Calculated properties

1. tetragonal PdCo4Sc5 [P4/mmm], -2% (001) biaxial strain: MACE-MPA-0 (machine-learned potential) volume 15 Å³ per atom
2. MgZn2O3 [I-4m2], -1% biaxial strain in the (110) plane: PET-OMat-S (machine-learned potential) volume 12 Å³ per atom